Simulation summary

crystal & space group & case & functional & result & observed \\
\hline
Y$_3$RhTe$_4$ & #160 & - & r2SCAN+rVV10 & ρ 5.93 g cm⁻³; signed distance to the hull of all other phases (positive above) 75 meV/atom; cohesive energy E$_c$ 5.05 eV per atom & - \\
GdHfTeI$_5$ & #1 & - & r2SCAN & ρ 5.32 g cm⁻³; signed distance to the hull of all other phases (positive above) 60 meV/atom; cohesive energy E$_c$ 3.63 eV per atom & - \\
rhombohedral perovskite cesium trichlorogermanate & - & - & r2SCAN & ρ 3.20 g cm⁻³; signed distance to the hull of all other phases (positive above) -41 meV/atom; cohesive energy E$_c$ 3.23 eV per atom & CsGeCl3 (hexagonal): density = 3.15 g/cm³ (298 K) \\
CuFe3S5 & Cc & - & r2SCAN & ρ 3.62 g cm⁻³; signed distance to the hull of all other phases (positive above) 39 meV/atom; cohesive energy E$_c$ 4.13 eV per atom & - \\
Tl2MgSnTe4 & I-42m & - & r2SCAN+rVV10 & ρ 6.76 g cm⁻³; cohesive energy E$_c$ 3.01 eV per atom & - \\
Li2ZrBr6 & Fddd & - & r2SCAN & ρ 3.81 g cm⁻³; signed distance to the hull of all other phases (positive above) 5 meV/atom; cohesive energy E$_c$ 3.55 eV per atom & - \\
RuCrSr$_2$O$_6$ & Cmc2$_1$ & - & r2SCAN+U & ρ 5.68 g cm⁻³; signed distance to the hull of all other phases (positive above) 31 meV/atom & - \\
MgB$_2$O$_4$ (magnesium metaborate) & #82 & - & r2SCAN & ρ 3.16 g cm⁻³; cohesive energy E$_c$ 6.35 eV per atom & - \\
CaBe$_2$Si$_2$ & #139 & - & PBE & ρ 2.52 g cm⁻³; cohesive energy E$_c$ 3.93 eV per atom; electronic density of states at the Fermi level N(E$_F$) 0.21 per eV per atom & - \\
antiperovskite Lu$_3$InN & #221 & - & PBE & ρ 10.56 g cm⁻³; signed distance to the hull of all other phases (positive above) -67 meV/atom; cohesive energy E$_c$ 4.98 eV per atom; electronic density of states at the Fermi level N(E$_F$) 0.39 per eV per atom & - \\
Be2VO4H & P-3m1 & - & r2SCAN+rVV10 & ρ 3.70 g cm⁻³; signed distance to the hull of all other phases (positive above) 54 meV/atom; cohesive energy E$_c$ 5.82 eV per atom & - \\
AgPt3O6 & Cmmm & - & r2SCAN & ρ 11.20 g cm⁻³; electronic density of states at the Fermi level N(E$_F$) 0.226 per eV per atom & - \\
TaRu3C & Pm-3m & - & r2SCAN & ρ 12.63 g cm⁻³; signed distance to the hull of all other phases (positive above) 205 meV/atom; cohesive energy E$_c$ 6.97 eV per atom; electronic density of states at the Fermi level N(E$_F$) 0.64 per eV per atom & - \\
cubic trisodium bismuthide & - & - & r2SCAN+rVV10 & ρ 4.27 g cm⁻³; signed distance to the hull of all other phases (positive above) 10 meV/atom; cohesive energy E$_c$ 1.97 eV per atom & Na3Bi (P63/mmc): density = 3.7 g/cm³ (X-ray density) \\
NaMnCr3S6 & C2 & - & r2SCAN & ρ 3.59 g cm⁻³; signed distance to the hull of all other phases (positive above) 45 meV/atom; cohesive energy E$_c$ 4.08 eV per atom & - \\
InRh$_2$I$_7$ & #43 & - & r2SCAN+rVV10 & ρ 6.23 g cm⁻³; signed distance to the hull of all other phases (positive above) 114 meV/atom; cohesive energy E$_c$ 2.77 eV per atom & - \\
BaBeSiO$_4$ & #173 & - & r2SCAN & ρ 4.35 g cm⁻³; signed distance to the hull of all other phases (positive above) -15 meV/atom; cohesive energy E$_c$ 6.29 eV per atom & - \\
body-centered cubic quicksilver & - & - & r2SCAN & ρ 12.38 g cm⁻³; signed distance to the hull of all other phases (positive above) -7 meV/atom; cohesive energy E$_c$ 0.47 eV per atom; electronic density of states at the Fermi level N(E$_F$) 0.195 per eV per atom & Hg (solid, R-3m): density = 14.19 g/cm³, cohesive energy = 68 kJ/mol \\
K$_2$Sr$_2$Mo$_3$O$_{12}$ & #1 & NM calculation & r2SCAN & ρ 3.40 g cm⁻³; cohesive energy E$_c$ 5.49 eV per atom & - \\
Ti$_5$In & #65 & - & r2SCAN & ρ 5.44 g cm⁻³; electronic density of states at the Fermi level N(E$_F$) 0.70 per eV per atom & - \\
CrN$_2$ (chromium dinitride) & #194 & - & PBE & ρ 5.59 g cm⁻³; signed distance to the hull of all other phases (positive above) 28 meV/atom; cohesive energy E$_c$ 5.21 eV per atom & - \\
Li$_2$In$_2$SnSi & #122 & - & r2SCAN & ρ 4.78 g cm⁻³; signed distance to the hull of all other phases (positive above) 24 meV/atom; cohesive energy E$_c$ 2.89 eV per atom & - \\
CoCl$_2$ (cobaltous chloride) & #122 & - & r2SCAN+U & ρ 2.74 g cm⁻³; signed distance to the hull of all other phases (positive above) 47 meV/atom & CoCl2 (C19, R-3m): density = 3.367 g/cm³ \\
Sr$_5$Cr$_4$O$_9$ & #119 & - & r2SCAN & ρ 5.00 g cm⁻³; signed distance to the hull of all other phases (positive above) 76 meV/atom; cohesive energy E$_c$ 5.22 eV per atom & - \\